Calculations on a neutral missing Al atom (next to 6 Al, 4 Ni and 4 Pt) in orthorhombic Pt3Ni2CuAl6 (Cmmm, No. 65) (24-site supercell, all Δμ = 0 relative to the elemental phases) with PBEsol yield an E_f of 1.96 eV.